- fcc Cu Σ5(310)[001] symmetric tilt grain boundary with substitutional F, 1 F atom per 0.20 nm² of GB, loaded normal to the GB at 0 K, lateral dimensions fixed, 40-site bicrystal, minimum width 3.6 Å, GB spacing 12 Å, strain relative to the clean bicrystal length, tension positive: DFT-r2SCAN (remark: not fully relaxed) normal stress at 12.75% elongation 8.2 GPa, normal stress at 13.5% elongation 8.8 GPa, normal stress at 15% elongation 9.0 GPa, normal stress at 18% elongation 8.6 GPa, normal stress at 21% elongation 9.1 GPa